DFT-r2SCAN gives ZnInGeN₃ (space group Cc) a ρ_calc of 6.45 g/cm3, a signed distance to the hull of all other phases (positive above) of 26 meV atom⁻¹ and a cohesive energy of the solid of 3.92 eV/atom.
r²SCAN+rVV10 gives BiGeS₄ (space group P-1) a ρ_calc of 4.51 g/cm3, a signed distance to the hull of all other phases (positive above) of 28 meV atom⁻¹ and a cohesive energy of the solid of 3.51 eV/atom.
DFT-r2SCAN gives CaMn₃Ge (space group Pm) a ρ_calc of 4.35 g/cm3, a signed distance to the hull of all other phases (positive above) of 361 meV atom⁻¹, a cohesive energy of the solid of 3.14 eV/atom and a density of states at the Fermi level of 0.59 per eV per atom.
DFT-r2SCAN gives Ag₂InGe (space group P6₃/mmc) a ρ_calc of 8.70 g/cm3, a signed distance to the hull of all other phases (positive above) of 199 meV atom⁻¹, a cohesive energy of the solid of 2.85 eV/atom and a density of states at the Fermi level of 0.28 per eV per atom.
DFT-r2SCAN gives Ti₃CrC (space group P2₁/m) a ρ_calc of 4.92 g/cm3, a signed distance to the hull of all other phases (positive above) of 41 meV atom⁻¹, a cohesive energy of the solid of 5.44 eV/atom and a density of states at the Fermi level of 0.69 per eV per atom.
DFT-r2SCAN gives SrMnGe (space group P4/mmm) a ρ_calc of 4.77 g/cm3, a cohesive energy of the solid of 3.45 eV/atom and a density of states at the Fermi level of 0.184 per eV per atom.
DFT-r2SCAN predicts that Li₃BaHoO₄ (space group P-42m) has a ρ_calc of 4.73 g/cm3 and a signed distance to the hull of all other phases (positive above) of 199 meV atom⁻¹.
DFT-r2SCAN predicts that NbGa₃B₂ (space group Amm2) has a ρ_calc of 6.13 g/cm3, a signed distance to the hull of all other phases (positive above) of 50 meV atom⁻¹, a cohesive energy of the solid of 4.88 eV/atom and a density of states at the Fermi level of 0.29 per eV per atom.
r²SCAN+rVV10 predicts that Sc₂SnO₅ (space group P2₁/c) has a ρ_calc of 5.33 g/cm3, a signed distance to the hull of all other phases (positive above) of 38 meV atom⁻¹ and a cohesive energy of the solid of 6.41 eV/atom.
r²SCAN+U gives GdMo₅O₈ (space group P2₁/c) a ρ_calc of 7.15 g/cm3 and a signed distance to the hull of all other phases (positive above) of 200 meV atom⁻¹.
r²SCAN+rVV10 predicts that MgBeS2 (space group P41212) has a ρ_calc of 2.17 g/cm3, a signed distance to the hull of all other phases (positive above) of 107 meV atom⁻¹ and a cohesive energy of the solid of 4.33 eV/atom.
r²SCAN+D4 predicts that trigonal Ge₂Sb₂Te₅ has a ρ_calc of 6.01 g/cm3 and a signed distance to the hull of all other phases (positive above) of 20 meV atom⁻¹. Experiment gives it a density of 6.35 g/cm³ (trigonal, single crystal, X-ray density).
DFT-r2SCAN predicts that Sn3Si3Bi (space group P21/c) has a ρ_calc of 5.08 g/cm3, a signed distance to the hull of all other phases (positive above) of 70 meV atom⁻¹ and a cohesive energy of the solid of 3.65 eV/atom.
DFT-r2SCAN gives NiAu4 (space group R-3m) a ρ_calc of 17.13 g/cm3, a cohesive energy of the solid of 3.60 eV/atom and a density of states at the Fermi level of 0.417 per eV per atom.
DFT-r2SCAN gives ZrB₈ (space group Cm) a ρ_calc of 4.00 g/cm3, a signed distance to the hull of all other phases (positive above) of 98 meV atom⁻¹, a cohesive energy of the solid of 6.39 eV/atom and a density of states at the Fermi level of 0.12 per eV per atom.
r²SCAN+U gives Co₂V₂O₇ (space group Fdd2) a ρ_calc of 3.87 g/cm3 and a signed distance to the hull of all other phases (positive above) of 21 meV atom⁻¹.
r²SCAN+rVV10 predicts that InAlTe₂ (space group R3m) has a ρ_calc of 4.96 g/cm3, a signed distance to the hull of all other phases (positive above) of 21 meV atom⁻¹ and a cohesive energy of the solid of 3.28 eV/atom.
r²SCAN+rVV10 predicts that ScMn₃P₃ (space group Cmc2₁) has a ρ_calc of 4.23 g/cm3, a signed distance to the hull of all other phases (positive above) of 104 meV atom⁻¹, a cohesive energy of the solid of 4.41 eV/atom and a density of states at the Fermi level of 0.26 per eV per atom.
DFT-r2SCAN gives BaTi₃Ga₅ (space group C2/m) a ρ_calc of 5.94 g/cm3, a cohesive energy of the solid of 3.85 eV/atom and a density of states at the Fermi level of 0.509 per eV per atom.
DFT-r2SCAN gives Sr₄AlTaO₈ (space group Cmmm) a ρ_calc of 6.02 g/cm3, a signed distance to the hull of all other phases (positive above) of -6 meV atom⁻¹ and a cohesive energy of the solid of 6.23 eV/atom.
r²SCAN+U gives CoHf₂O₅ (space group Cmc2₁) a ρ_calc of 9.00 g/cm3 and a signed distance to the hull of all other phases (positive above) of 25 meV atom⁻¹.
DFT-r2SCAN gives BaSnSb₂S₆ (space group C2/c) a ρ_calc of 3.72 g/cm3, a signed distance to the hull of all other phases (positive above) of 123 meV atom⁻¹ and a cohesive energy of the solid of 3.53 eV/atom.
DFT-r2SCAN gives CuGaMo₂O₈ (space group P2/c) a ρ_calc of 5.90 g/cm3 and a cohesive energy of the solid of 5.29 eV/atom.
DFT-r2SCAN predicts that Pt₂Au₂IrO₅ (space group Pmn2₁) (treated as non-magnetic) has a ρ_calc of 13.99 g/cm3, a cohesive energy of the solid of 4.43 eV/atom and a density of states at the Fermi level of 0.291 per eV per atom.
DFT-r2SCAN gives ScCoB₄ (space group Cmmm) a ρ_calc of 4.76 g/cm3, a cohesive energy of the solid of 6.24 eV/atom and a density of states at the Fermi level of 0.265 per eV per atom.
r²SCAN+rVV10 predicts that La₂WO₅(O₂) (space group P2₁) has a ρ_calc of 7.43 g/cm3, a signed distance to the hull of all other phases (positive above) of 130 meV atom⁻¹ and a cohesive energy of the solid of 6.54 eV/atom.
DFT-r2SCAN gives B1 ZnO a ρ_calc of 6.96 g/cm3, a signed distance to the hull of all other phases (positive above) of 103 meV atom⁻¹ and a cohesive energy of the solid of 3.69 eV/atom. In experiments on ZnO (Fm-3m), the density is 6.91 g/cm³ (rock salt). In experiments on ZnO (P63mc), the cohesive energy is 174 kcal/mol, or 3.773 eV per atom.
DFT-r2SCAN gives GaTi₃N₄ (space group R3m) a ρ_calc of 5.56 g/cm3, a signed distance to the hull of all other phases (positive above) of 184 meV atom⁻¹, a cohesive energy of the solid of 5.94 eV/atom and a density of states at the Fermi level of 0.46 per eV per atom.
DFT-r2SCAN predicts that MgRh (space group P4/nmm) (treated as non-magnetic) has a ρ_calc of 6.38 g/cm3, a cohesive energy of the solid of 3.76 eV/atom and a density of states at the Fermi level of 1.228 per eV per atom.
DFT-r2SCAN predicts that Sr₂YPSe₆ (space group Cmc2₁) has a ρ_calc of 4.27 g/cm3, a signed distance to the hull of all other phases (positive above) of 104 meV atom⁻¹ and a cohesive energy of the solid of 4.13 eV/atom.
r²SCAN+rVV10 predicts that K₇P₃ (space group P2₁/m) has a ρ_calc of 1.77 g/cm3, a signed distance to the hull of all other phases (positive above) of 46 meV atom⁻¹, a cohesive energy of the solid of 2.08 eV/atom and a density of states at the Fermi level of 0.25 per eV per atom.
r²SCAN+rVV10 gives Co₂O₂(TeO₃) (space group C2/c) a ρ_calc of 6.02 g/cm3 and a cohesive energy of the solid of 4.55 eV/atom.